compound, space group, theory, net magnetization [Bohr magnetons per atom]
Mn3 Sn2 Ta3, #187, revTPSS, 0.67